Computed values

amorphous InGaZnO₄ generated with a cooling rate of 3 K/ps, Ga atom (bonded to 4 O; 3.34 Å from the defect) at an O vacancy (charge +2; the missing O was bonded to 2 In, 1 Ga and 1 Zn; nearest metals In at 2.0 Å, Zn at 2.1 Å, Ga at 2.3 Å, In at 2.8 Å and In at 2.8 Å) by LAK on r²SCAN geometries (remark: such values missed their lab check; a learned potential made the glass; includes a lasting rearrangement of the glass) => gallium-71 quadrupolar coupling C_Q 24.3 MHz